formula & symmetry & system & method & remark & result \\
\hline
TiWNiCu & P4mm, tetragonal & iron dopant on a copper site, on 1 of 8 sublattice sites & r2SCAN+rVV10 & - & D(E) averaged from about 0.4 eV below to about 0.4 eV above E$_F$ 0.764 states/eV per atom; spin polarisation in the vicinity of the Fermi level 9.83 %; largest atomic spin magnetic moment 1.923 μB \\
Sc$_3$GeTe$_2$ & C2/c, monoclinic & antimony dopant on a germanium site, on 1 of 6 sublattice sites & GGA-PBEsol & - & D(E) averaged from about 0.4 eV below to about 0.4 eV above E$_F$ 0.424 states/eV per atom \\
Ti$_3$MoAl$_2$ & P$\bar{3}$m1, trigonal & neutral vacancy on the aluminum sublattice, 54-atom supercell & BEEF-vdW & - & D(E) averaged from about 0.4 eV below to about 0.4 eV above E$_F$ 0.667 states/eV per atom \\
Sc$_{10}$In$_3$Sb$_3$ & P$\bar{6}$2m, hexagonal & neutral vacancy on the antimony sublattice, 32-atom supercell & r²SCAN & - & D(E) averaged from about 0.4 eV below to about 0.4 eV above E$_F$ 0.808 states/eV per atom \\
ZrS & P4/nmm, tetragonal & gold dopant on a zirconium site, on 1 of 16 sublattice sites & HSE06 & doubtful: the cell isn't fully relaxed & D(E) averaged from about 0.4 eV below to about 0.4 eV above E$_F$ 0.438 states/eV per atom \\
W$_3$Mo$_3$Al$_2$ & Pmm2, orthorhombic & indium dopant on an aluminum site (site 1 of 2), on 1 of 8 sublattice sites & GGA-PBEsol & - & D(E) averaged from about 0.4 eV below to about 0.4 eV above E$_F$ 0.419 states/eV per atom \\
keithconnite (Pd$_{20}$Te$_7$) & - & bismuth dopant on a palladium site (site 3 of 4), on 1 of 20 sublattice sites & HSE06 & - & D(E) averaged from about 0.4 eV below to about 0.4 eV above E$_F$ 0.344 states/eV per atom \\
Zr$_4$CoNi$_3$ & Pmm2, orthorhombic & hafnium dopant on a zirconium site (next to 4 Co and 3 Ni), on 1 of 16 sublattice sites & HSE06 & - & D(E) averaged from about 0.4 eV below to about 0.4 eV above E$_F$ 0.566 states/eV per atom \\
Ge$_7$Si$_4$C & Cm, monoclinic & - & HSE12 & - & D(E) averaged from about 0.4 eV below to about 0.4 eV above E$_F$ 0.027 states/eV per atom \\
SrCu$_2$O$_3$ & Cmmm, orthorhombic & carbon dopant on an oxygen site (6-fold site), 16.7% C doping & r²SCAN & - & D(E) averaged from about 0.4 eV below to about 0.4 eV above E$_F$ 0.472 states/eV per atom \\
Hf$_6$Zr$_2$C$_4$N & C2/m, monoclinic & - & BEEF-vdW & doubtful: the average over energy may be far from the value at the Fermi level itself, and can even change the other way & D(E) averaged from about 0.4 eV below to about 0.4 eV above E$_F$ 0.364 states/eV per atom \\
Ti$_2$Mo & I4/mmm, tetragonal & hafnium dopant on a titanium site, on 1 of 18 sublattice sites & r2SCAN+SOC & - & D(E) averaged from about 0.4 eV below to about 0.4 eV above E$_F$ 1.345 states/eV per atom \\
YCu$_2$Zn$_3$ & P6/mmm, hexagonal & - & vdW-DF2 & - & D(E) averaged from about 0.4 eV below to about 0.4 eV above E$_F$ 0.458 states/eV per atom \\
La$_6$As$_3$TeSe$_2$ & P$\bar{1}$, triclinic & - & GGA-PBEsol & - & D(E) averaged from about 0.4 eV below to about 0.4 eV above E$_F$ 0.413 states/eV per atom \\
Ni$_7$Ge & P$\bar{6}$m2, hexagonal & - & GGA-PBEsol & - & D(E) averaged from about 0.4 eV below to about 0.4 eV above E$_F$ 1.399 states/eV per atom; spin polarisation in the vicinity of the Fermi level -37.42 %; largest atomic spin magnetic moment 0.560 μB \\
Mg$_{14}$CuAl & P$\bar{6}$m2, hexagonal & neutral vacancy on the magnesium sublattice (next to 12 Mg), 48-atom supercell & MS0 & - & D(E) averaged from about 0.4 eV below to about 0.4 eV above E$_F$ 0.328 states/eV per atom \\
Hf4TaSe10 & P-1 & - & optB86b-vdW & - & D(E) averaged from about 0.4 eV below to about 0.4 eV above E$_F$ 0.282 states/eV per atom \\
Nb2CSb & R-3m & Ge substituting for Sb, 1 in 13 & GGA-PBEsol & - & D(E) averaged from about 0.4 eV below to about 0.4 eV above E$_F$ 0.640 states/eV per atom \\
Ti$_2$PdN & R$\bar{3}$m, rhombohedral & neutral antisite titanium on the palladium sublattice, 28-atom supercell & rev-vdW-DF2 & doubtful: the average over energy may be far from the value at the Fermi level itself, and can even change the other way & D(E) averaged from about 0.4 eV below to about 0.4 eV above E$_F$ 0.716 states/eV per atom \\
AgCu2Al4 & I4mm & - & r2SCAN+rVV10 & - & D(E) averaged from about 0.4 eV below to about 0.4 eV above E$_F$ 0.331 states/eV per atom \\
YHfB4 & P-3m1 & Ti substituting for Hf, 1 in 9 & r²SCAN & - & D(E) averaged from about 0.4 eV below to about 0.4 eV above E$_F$ 0.218 states/eV per atom \\
Ga$_6$Al$_2$N$_5$As$_3$ & P1, triclinic & - & HSE06 & - & D(E) averaged from about 0.4 eV below to about 0.4 eV above E$_F$ 0.027 states/eV per atom \\
Co2C & Pnnm & - & GGA-PBEsol & - & D(E) averaged from about 0.4 eV below to about 0.4 eV above E$_F$ 1.029 states/eV per atom \\
Mg$_4$Rh$_7$As$_6$ & Im$\bar{3}$m, cubic & zinc dopant on a magnesium site, on 1 of 8 sublattice sites & LDA & - & D(E) averaged from about 0.4 eV below to about 0.4 eV above E$_F$ 0.366 states/eV per atom \\
GaAl$_2$N$_2$P & P3m1, trigonal & neutral vacancy on the nitrogen sublattice (next to 1 Al and 3 Ga), 24-atom supercell & HSE06 & - & D(E) averaged from about 0.4 eV below to about 0.4 eV above E$_F$ 0.127 states/eV per atom \\
YPd3Ga4 & P4/mmm & Zn substituting for Ga, 1 in 16 & SG4 & - & D(E) averaged from about 0.4 eV below to about 0.4 eV above E$_F$ 0.481 states/eV per atom \\
Mg$_2$RhSi & P6$_3$/mmc, hexagonal & neutral vacancy on the silicon sublattice, 32-atom supercell & HSEsol & doubtful & D(E) averaged from about 0.4 eV below to about 0.4 eV above E$_F$ 0.245 states/eV per atom \\
ScPt$_2$Zn & I$\bar{4}$m2, tetragonal & neutral antisite scandium on the platinum sublattice (site 2 of 2), 36-atom supercell & GGA-PBEsol & - & D(E) averaged from about 0.4 eV below to about 0.4 eV above E$_F$ 0.356 states/eV per atom \\
fluorite-type PtSn$_2$ & - & gold dopant on a platinum site, on 1 of 8 sublattice sites & r2SCAN+rVV10 & - & D(E) averaged from about 0.4 eV below to about 0.4 eV above E$_F$ 0.345 states/eV per atom \\
CrPd$_3$Au$_2$ & P2/m, monoclinic & platinum dopant on a palladium site (next to 6 Au, 2 Cr and 4 Pd), on 1 of 12 sublattice sites & LDA & - & D(E) averaged from about 0.4 eV below to about 0.4 eV above E$_F$ 0.886 states/eV per atom; total magnetization of the cell 0.000 μB; largest atomic spin magnetic moment 3.061 μB \\
Ba$_2$Ag$_3$In$_4$Ga & C222, orthorhombic & - & r²SCAN & - & D(E) averaged from about 0.4 eV below to about 0.4 eV above E$_F$ 0.519 states/eV per atom \\
NiAs-type AlAs & P6$_3$/mmc, hexagonal & germanium dopant on an arsenic site, on 1 of 36 sublattice sites & GGA-PBEsol & - & D(E) averaged from about 0.4 eV below to about 0.4 eV above E$_F$ 0.256 states/eV per atom \\